Simulation summary

[r²SCAN] Y2Pt4Zn5 (Fmmm): field gradient Vzz (Pt) = -6.02 ×10²¹ V/m², field gradient's asymmetry (Pt) = 0.17
[r²SCAN] a-AlO0.33N0.78/single-layer WS2 interface (remark: a learned potential made the glass; this method failed its lab check): insulator density = 3.034 g/cm³, insulator's optical permittivity = 3.930